Calculated properties

| Crystal | Space group | System | Theory | Remark | Result |
|---|---|---|---|---|---|
| MgZnC4N4S4 | I-4, No. 82 | - | LDA | doubtful: it relaxed to a cell whose proportions differ from the given one's by over 8% | volume 17.0 Å³/atom |
| Nb2Ag | P4/nmm | - | PET-OMAD-S (machine-learned potential) | - | volume 17.3 Å³/atom |
| Ga2AlP2As | Imm2 | - | r2SCAN | without LO-TO splitting | top optical phonon 432 cm-1 |
| CsCuCl2 | P4/nmm, No. 129 | - | rev-vdW-DF2 | - | volume 27.5 Å³/atom |
| BiAsS3 | Pmn21 | - | r2SCAN+D3(BJ)-ATM | - | highest zone-centre vibration of the computed cell 371.4 cm⁻¹ |
| hydrogen (H) | I4/mmm, No. 139 | at 2 GPa | HSE06+D3 | doubtful: two programs disagree under rVV10 | volume 7.5 Å³/atom |
| Ge4Sn2S4TeSe | Cm, No. 8 | -1.5% biaxial strain in the (001) plane | PET-MAD-S 1.6 (machine-learned potential) | doubtful: it relaxed to a cell whose proportions differ from the given one's by over 8%; without LO-TO splitting | top optical phonon 270 cm-1 |
| Na2CaSnSTe3 | Cm, No. 8 | +3% biaxial strain in the (100) plane | r2SCAN | - | lowest optical phonon at the zone centre (negative if imaginary) 33.26 cm⁻¹; mean electronic relative permittivity 4.473; long-wavelength refractive index (mean over directions) 2.115 |
| LaTiN2 | R-3m, No. 166 | - | PBEsol | - | calculated band gap 0.00 eV |
| V2S3Te | P3m1 | on the lattice of Ge2S3Te | rVV10 | - | net moment 0.36 μB/atom |
| CsRb2KAu2Bi2 | Pm | - | PBEsol | - | bulk modulus 14 GPa |
| ordered Zr0.5Ti0.5Zn5 | C2/m, No. 12 | - | PET-OMat-S (machine-learned potential) | - | volume 15.6 Å³/atom |